## BaSbAs [P21/m]
SG4 results
DOS within ~0.4 eV of E_F: 0.346 states/eV per atom

## cubic RhCoAl2 [Fm-3m, cubic], Rh_{Co}^0 center, 32-atom cell
MS-B86bl results
remark: doubtful
DOS within ~0.4 eV of E_F: 0.365 states/eV per atom

## Nb8Mn3Fe5 [Pm-3m]
DFT-HSE06 results
DOS within ~0.4 eV of E_F: 0.594 states/eV per atom
spin polarisation of the electronic states near the Fermi level: 11.69 %
largest on-site spin moment: 3.113 μB

## YIrZn [P31m], Cd substituting for Zn, 1 in 9
DFT-r2SCAN results
DOS within ~0.4 eV of E_F: 0.442 states/eV per atom

## Ba2Au3AgGa4 [P-4m2]
DFT-PBEsol results
DOS within ~0.4 eV of E_F: 0.538 states/eV per atom

## pseudolyonsite (Cu3V2O8), F_{O} center (site 1 of 4), 1 in 16
DFT-PBEsol results
remark: not the ground state
DOS within ~0.4 eV of E_F: 0.311 states/eV per atom
largest on-site spin moment: 0.565 μB

## tetragonal Au6Cu [P4/mmm, tetragonal], V_{Au}^0 center (8-fold site), 28-atom cell
DFT-PBEsol results
DOS within ~0.4 eV of E_F: 0.286 states/eV per atom

## rhombohedral TiMoC [R3m, rhombohedral], S_{C} center (site 2 of 2), 1 in 8
DFT (LDA) results
DOS within ~0.4 eV of E_F: 0.752 states/eV per atom

## kotulskite (PdTe)
SCAN results
DOS within ~0.4 eV of E_F: 0.492 states/eV per atom

## W2NCl8 [P-1], F substituting for Cl (site 4 of 4), 1 in 24
rVV10 results
DOS within ~0.4 eV of E_F: 0.583 states/eV per atom

## ZrPt2Ag [I4/mmm], Cu substituting for Pt, 1 in 16
r2SCAN+SOC results
DOS within ~0.4 eV of E_F: 0.365 states/eV per atom

## trigonal Ti3Mo3Ge2Si [P31m, trigonal], V_{Ge}^0 center, 27-atom cell
DFT-HSE06 results
DOS within ~0.4 eV of E_F: 0.477 states/eV per atom

## orthorhombic Ta8Pt [Fmmm, orthorhombic], Zr_{Ta} center (next to 8 Ta), 1 in 32
DFT-HSE06 results
DOS within ~0.4 eV of E_F: 0.709 states/eV per atom

## hexagonal CrNiP [P-62m, hexagonal], V_{P}^0 center (9-fold site), 27-atom cell
DFT-r2SCAN results
DOS within ~0.4 eV of E_F: 0.574 states/eV per atom
spin polarisation of the electronic states near the Fermi level: 37.75 %
net spin magnetisation per cell: 28.74 μB
largest on-site spin moment: 3.396 μB

## rhombohedral ScRu2RhGa4 [R-3m, rhombohedral], Al_{Ga} center (next to 6 Ga, 3 Rh, 4 Ru and 1 Sc), 1 in 16
DFT-r2SCAN results
DOS within ~0.4 eV of E_F: 0.312 states/eV per atom

## tetragonal BaPd2P4 [I4/mmm, tetragonal], S_{P} center, 1 in 16
DFT-HSE06 results
DOS within ~0.4 eV of E_F: 0.180 states/eV per atom

## monoclinic MgHf4S8 [C2/m, monoclinic], Mg_{Hf}^0 center (site 1 of 2), 26-atom cell
r2SCAN+SOC results
DOS within ~0.4 eV of E_F: 0.280 states/eV per atom

## tetragonal LaNiSb2 [P4/nmm, tetragonal], Sb_{i}^0 center, 32-atom cell
DFT (LDA) results
DOS within ~0.4 eV of E_F: 0.502 states/eV per atom

## HfTa5C5 [C2/m], neutral B interstitial, 33-atom cell
optB88-vdW results
DOS within ~0.4 eV of E_F: 0.301 states/eV per atom

## PdCu2 [I4/mmm], neutral H interstitial, 27-atom cell
optPBE-vdW results
DOS within ~0.4 eV of E_F: 0.275 states/eV per atom

## WAl3 [Fmmm]
r2SCAN+SOC results
DOS within ~0.4 eV of E_F: 0.618 states/eV per atom

## cubic NbIr7 [Fm-3m, cubic]
DFT-HSE06 results
DOS within ~0.4 eV of E_F: 0.551 states/eV per atom

## hexagonal Co3GaGe2 [P6/mmm, hexagonal]
EV93 results
DOS within ~0.4 eV of E_F: 0.813 states/eV per atom
spin polarisation of the electronic states near the Fermi level: -41.41 %
largest on-site spin moment: 0.286 μB

## orthorhombic TaVB3 [Cmcm, orthorhombic], Vac_{V}^0 center, 50-atom cell
MS-PBEl results
DOS within ~0.4 eV of E_F: 0.284 states/eV per atom

## triclinic Pd5Bi2 [P-1, triclinic], V_{Pd}^0 center (site 1 of 4), 28-atom cell
DFT-r2SCAN results
DOS within ~0.4 eV of E_F: 0.477 states/eV per atom

## Pd2AuSn4 [R-3m], neutral Sn vacancy (6-fold site), 28-atom cell
DFT-HSE06 results
DOS within ~0.4 eV of E_F: 0.318 states/eV per atom

## tetragonal CaLa2CoBi [P4/mmm, tetragonal], Bi_{i}^0 center, 30-atom cell
r2SCAN+rVV10 results
DOS within ~0.4 eV of E_F: 0.570 states/eV per atom

## orthorhombic LaY3As4 [Cmmm, orthorhombic]
DFT-HSE06 results
DOS within ~0.4 eV of E_F: 0.062 states/eV per atom

## tetragonal Zr2MnZn [P4/mmm, tetragonal]
r2SCAN+rVV10 results
DOS within ~0.4 eV of E_F: 0.807 states/eV per atom

## tetragonal La2Ir3PtSn4 [P-4m2, tetragonal]
DFT-r2SCAN results
DOS within ~0.4 eV of E_F: 0.613 states/eV per atom

## tetragonal FePtNi2 [P4/mmm, tetragonal]
DFT-PBEsol results
DOS within ~0.4 eV of E_F: 0.931 states/eV per atom
spin polarisation of the electronic states near the Fermi level: -54.05 %
largest on-site spin moment: 3.036 μB

## tetragonal Sr2PtCd3Al4 [P-4m2, tetragonal]
vdW-DF results
remark: doubtful
DOS within ~0.4 eV of E_F: 0.431 states/eV per atom